When the band of the O-H stretch of hydrogen-bonded OH bonded to Ta (one mode per cell) at the reacting site before the step Ta-O-H* + HfCl4 → Ta-O-HfCl3* + HCl (earlier: TaCl5 binds at O-H and loses Cl as HCl, then H2O replaces the grafted group's Cl with OH, releasing HCl (four times)) on α-cristobalite SiO2(101) with 4.9 single silanols per nm² (1.6 nm² cell) is calculated with rev-vdW-DF2, the average length of the stretching bonds is 0.989 Å.